Within PET-MAD-S 1.6 (machine-learned potential), Cd1 Pb1 Zr6 (space group P4/mmm) (superlattice period 1 + 1) is found to have an E_f of -0.2 eV per atom.
Ag1 Au1 Li2 P4 (space group P1) (superlattice period 1 + 1) was studied in N12 (remark: doubtful: it includes the strain energy of another functional's geometry), where its E_f equals -0.2 eV per atom.
Within SCAN+rVV10, Ag2Zn2InGa (space group Pm) is found to have a calculated E_gap of 0.0 eV.
Within PET-OMAD-S+D3(BJ) (machine-learned potential), a two-dimensional (2D) nanosheet of S2 Sb2 Te1 (2L, parallel orientation, S eclipsing S) is found to have an interlayer binding energy of the bilayer of 0.345 J m⁻².